Computed values

* WO2Cl2* on Si-terminated tetragonal WSi2(112) with H* preadsorbed at 7.2 nm⁻², surface cell area 1.24 nm²: rev-vdW-DF2 (remark: this method missed its lab check on clean surfaces; the layer rearranges into a higher form than its reference, and a lower one may exist) adsorption energy ΔE_ads (exothermic negative) -2.70 eV
* Cu on Ga's site near the interface of amorphous HfO2 on amorphous InGaZnO4, 3.1 Å into the amorphous InGaZnO4 from interface 1: HSE06 (remark: one site in one model; shallow levels aren't counted) q(EF = E_VBM), a-InGaZnO4 0.00 e, equilibrium charge state at EF = EC in a-InGaZnO4 -1 e
* second transition state of water attack on the InP model cluster In(OH)2(H2O)-PH2 in aqueous solution (In–P cleavage pathway), 6 further explicit waters, in pure water, hydrolysis; at this point: In-P breaks: ωB97M-V/SMD//B3LYP-D4 In-P Wiberg bond order (bond to the leaving group) 0.16, IAO charge on the central In atom 1.53 e, net atomic charge of the leaving P from IAO population analysis 0.10 e
* amorphous In-Ga-Zn oxide (In:Ga:Zn = 10:1:1), O atom (bonded to 3 In; 3.77 Å from the defect) at interstitial H (charge -1; as H on metal; nearest metals In at 1.8 Å, Zn at 2.2 Å, In at 2.8 Å, In at 3.2 Å and In at 3.2 Å): r²SCAN (remark: such values missed their lab check; a learned potential made the glass; usually not the lowest form at this charge; includes a lasting rearrangement of the glass) ¹⁷O quadrupolar coupling constant C_Q 4.35 MHz, ηQ 0.27
* gallium dangling bond back-bonded to three nitrogen atoms near the interface of Al2SiO5 with the (0001) surface of GaN, 0.9 Å into the GaN from interface 1, the Ga face, (0001), of GaN against Al2SiO5, total charge 0, reaction: Ga-H + H′2 → Ga-H′ + HH′: HSE06 + transition-state theory with a kT/h prefactor (remark: one path at one site in one model; not checked against measurements) log10 of the zero-point-energy-corrected forward reaction frequency in Hz (s⁻¹) at 125 °C 1.7, log10 of the zero-point-energy-corrected forward reaction frequency in Hz (s⁻¹) at 400 °C 6.5, log10(k_reverse [s⁻¹]) at 125 °C, incl. ZPE 5.1, log10(k_reverse [s⁻¹]) at 400 °C, incl. ZPE 8.5
* polar orthorhombic (Pca21) HfO2 with Be on 3.12% of the cation sites and compensating vacancies on 1.56% of the O sites, (111) film at 0% biaxial strain, one quasi-random Hf31BeO63 cell, uniform polarization reversal with oxygen crossing the cation planes, through Pbcm: HSE06 on r2SCAN+rVV10 geometries (remark: not checked against measurements) ferroelectric switching barrier 203.1 meV per formula unit
* TiSi2 (Cmcm), Br migration by the interstitial mechanism, at rest Br takes a site of Si and pushes that atom out, in the fastest direction, along [001], under 1 bar of Br2, as if the solution stayed dilute and no compound formed: r2SCAN+rVV10 + harmonic transition-state theory on rescaled r2SCAN geometries and vibrations (remark: not checked against measurements; the lowest interstitial has a host atom off its site, which may take a high barrier to reach; the small cell strains the saddle, raising its energy; one hop wasn't confirmed by a DFT saddle, so a barrier may be higher; a lower path may have been missed; reaching this path from the most stable site may cost more) log₁₀[Φ/(atoms m⁻¹ s⁻¹)] at 100 °C -102.4, log₁₀[Φ/(atoms m⁻¹ s⁻¹)] at 400 °C -49.0, log₁₀[Φ/(atoms m⁻¹ s⁻¹)] at 800 °C -24.1
* ligand-exchange pathway from ZrCl4 + Ga(CH3)3 to Zr(CH3)Cl3 + Ga(CH3)2Cl in the gas phase: PBE0-D3(BJ)//ωB97X-D3(BJ) (remark: not checked against measurements) enthalpy of reaction at 298 K 34.0 kJ/mol
* sp²-bonded a-BN with one extra Mo atom, charge state 0, averaged over the lowest-energy site in each cell: HSE06 on r2SCAN geometries (remark: not checked against measurements; the glass is a bond-switching model; the glass settled further in some cells) incorporation energy relative to an isolated Mo atom -2.80 eV
* clean bixbyite Y2O3(111), reaction Y* + Al(C2H5)3(g) → [1 Al in Y's place]* + Y(C2H5)3(g) at a top Y atom (originally bonded to 5 O), 1.94 nm² surface cell: RPBE//r2SCAN+rVV10 (remark: not checked against measurements) energy of reaction for the conversion 3.01 eV
* gas-phase ion-pair formation e⁻ + SiCl3(OSiMe3) → SiCl3⁻ + OSiMe3⁺ (rearranged) + e⁻: CCSD(T)//ωB97X-D3(BJ) (remark: not checked against measurements) 0 K thermochemical limit for the reaction 9.10 eV
* Nb-doped KTaO3 perovskite (1 Nb replacing Ta per 8 f.u.), stress-free, space group Pm-3m, pseudocubic axes a ≤ b ≤ c: LDA (remark: the same calculation in PBEsol on the r2SCAN+rVV10 structure missed its lab check) ε∞ along a 5.58, ε∞ (E ∥ b) 5.58, optical-frequency dielectric constant for E ∥ c 5.58
* cubic diamond (C), complex formed by Mg on a lattice site and Si on a lattice site, charge +1, spin 1/2, about Cs symmetry, nucleus: Si with 3 C at 1.82 Å and 1 Mg at 2.23 Å, part of the defect, 2.38 Å from the atom with the most spin: HSE06 (remark: probably depends on the cell's size; the isotropic part lacks core polarization) isotropic hyperfine interaction with the ²⁹Si nucleus 47.4 MHz, anisotropic part b of the silicon-29 hyperfine interaction (where A∥ = a + 2b) 2.20 MHz
* H-passivated Si(100)-2×1 surface made up of H–Si–Si–H dimers, band of the bend of SiH bonded to three Si (6 modes per cell) at the reacting site after the step Si-H* + Hf(OMe)4 → Si-Hf(OMe)3* + MeOH, cell area 1.2 nm²: r2SCAN+rVV10 (remark: not checked against measurements; the product may have lower forms) integrated IR absorption intensity per cell, polarised along the surface normal 1.5 km/mol
* c-In2O3, Si atom occupying an O lattice site, 1×10²⁰ cm⁻³ defects in the +4 charge state, Si displaced on relaxation into an interstitial–vacancy-like pair, without phonon–carrier scattering: PBEsol (partly with r2SCAN force constants) + T-matrix and Boltzmann transport (remark: the same calculation in r2SCAN missed its lab check on dopants that give free carriers; the defect's scattering is probably a little low) κL (300 K, defect IFC perturbation only) 5.93 W/m·K
* isolated S atom on pristine Pnma-NiSi(010) (b < a, c): rev-vdW-DF2 (remark: not checked against measurements; probably depends on the cell's size; the thin slab distorts; the surface is metastable, as it has a lower form) Ead, free-atom reference (negative for exothermic adsorption) -5.117 eV
* monoclinic HfO2, complex formed by a W atom occupying a Hf lattice site and a missing O atom, O sublattice position coordinated by 3 Hf atoms, mean separation 2.08 Å, total spin magnetization 2 μB (charge state 0), 3 μB (charge state -1), metastable state of the 0 defect: HISS total mass-weighted distortion ΔQ (0/-1) 2.20 amu^½ Å, largest atom displacement on changing charge state, 0/-1 0.16 angstrom
* wurtzite GaN, complex formed by a B atom occupying a Ga lattice site and a Ca atom occupying a Ga lattice site, minimum-energy configuration at every charge state: HSE06 (remark: not checked against measurements) ΔE^f (q = -1, EF = Ev, hydrostatic, ΔV/V0 = -1.5%) 35 meV, ΔE^f (q = -1, EF = Ev, hydrostatic, ΔV/V0 = +1.5%) -48 meV, strain-induced shift in formation energy under +2% in-plane biaxial strain on (001), q = -1, EF = E_VBM -446 meV, change in defect formation energy at -1% strain under uniaxial stress along [100] for charge state -1, most favorable orientation, Fermi level at the VBM -99 meV, change in defect formation energy at +1% strain under uniaxial stress along [100] for charge state -1, most favorable orientation, Fermi level at the VBM -133 meV
* the aqueous cleavage of the Si-C bond of SiF3-CH3 (a cluster model of a low-k organosilicate) by water, 1 further explicit water, in pure water, associative path: ωB97M-V/SMD//B3LYP-D4 (remark: this method missed its lab check; a structure keeps a stray imaginary mode) Gibbs free energy of the first transition state (Si-O bond formation) relative to the separated reactants at 25 °C 33.3 kJ/mol
* (001)-oriented SnF4 surface, reaction Sn(CH3COO)* + F* + CH3COOH(g) → Sn(CH3COO)2* + HF(g) at a top Sn atom (originally bonded to 6 F), 1.65 nm² surface cell: rev-vdW-DF2//r2SCAN+rVV10 (remark: not checked against measurements) ΔE of ligand uptake 0.07 eV
* gaseous MoH3, name: molybdenum trihydride: binary-encounter-Bethe (BEB) theory on G0W0 levels//ωB97X-D3(BJ) (remark: not checked against measurements) total ionization cross section at an incident electron energy of 10 eV 0.165 Å², total ionization cross section at an incident electron energy of 12 eV 0.788 Å², total ionization cross section at an incident electron energy of 15 eV 2.34 Å², total ionization cross section at an incident electron energy of 20 eV 4.32 Å², total ionization cross section at an incident electron energy of 30 eV 6.44 Å², total ionization cross section at an incident electron energy of 50 eV 7.65 Å²
* amorphous indium zinc oxide with an atomic In:Zn ratio of 2:1, In atom (bonded to 4 O; to 5 O without the defect; 2.29 Å from the defect) at an O vacancy holding one H (charge +1; as H on metal; the missing O was bonded to 3 In and 1 Zn; nearest metals In at 1.9 Å, In at 2.3 Å, In at 2.3 Å, Zn at 2.7 Å and In at 3.3 Å): LAK on r2SCAN geometries (remark: such values missed their lab check, which had only other elements; a learned potential made the glass) indium-115 quadrupolar coupling C_Q 185 MHz
* formation of AlI2* and I* from AlI3* on the Al/Co-terminated CoAl(110) slab with CO preadsorbed at a surface density of 6.6 nm⁻², surface cell area 0.91 nm²: optB88-vdW//rev-vdW-DF2 (remark: the same calculation in rev-vdW-DF2 missed its lab check on clean surfaces' barriers; the saddle has no imaginary mode on a rigid slab; the layer rearranges into a higher form than its reference, and a lower one may exist) Ea from the adsorbed reactant 0.64 eV, transition-state energy relative to the gas-phase reactant -0.87 eV
* monoclinic ZrO2 (P21/c), Ta on Zr's site next to a vacancy of O, charge -1, on the O site with 4 Zr at 2.15 to 2.27 Å: r²SCAN (remark: such values missed their lab check, which had only other elements) defect-induced change in the 3d binding energy of one zirconium atom 4.9 Å from the center of the defect (initial-state model, relative to the perfect crystal) -0.28 eV